At the LDA level, a 2D sheet of SeTeZr (remark: doubtful: it includes the strain energy of another functional's geometry) shows a mixing energy relative to isostructural ZrSe2 and ZrTe2 sheets of 3.802 meV per atom.